Computed values

We ran r2SCAN+rVV10 on a threefold-coordinated C atom with one dangling bond and three Si neighbours, near the interface between SiO2 and the polar (0001) and (000-1) faces of 4H-SiC (model no. 3) (0.8 Å into the 4H-SiC from interface 2, the C face, (000-1), of 4H-SiC against SiO2, total charge 0, reaction: C• + H2 → C-H + H) (remark: one path at one site in one model; the same calculation in HSE06 missed its lab check) and found that its relative energy of the initial state (zero: separated neutral dangling bond and H2 gas molecule) is 0.08 eV, its TS energy referenced to the separated reactants, neutral dangling bond and gas-phase H2 is 0.27 eV, its energy of the final state with respect to the neutral dangling bond plus free H2 is 0.08 eV and its reaction energy referenced to isolated reactants, with the products fully separated is 0.16 eV.

When a near-interface dangling-bond defect on a Si atom bonded to three O atoms, in SiO2 on (111) silicon (model 2) (1.2 Å into the amorphous SiO2 from interface 1, total charge 0, reaction: Si• + H2 → Si-H + H) is calculated with DFT-r2SCAN (remark: one path at one site in one model; the same calculation in HSE06 missed its lab check), the relative energy of the initial state (zero: separated neutral dangling bond and H2 gas molecule) is 0.01 eV, the TS energy referenced to the separated reactants, neutral dangling bond and gas-phase H2 is 0.43 eV, the energy of the final state with respect to the neutral dangling bond plus free H2 is 0.35 eV and the reaction energy referenced to isolated reactants, with the products fully separated is 0.43 eV.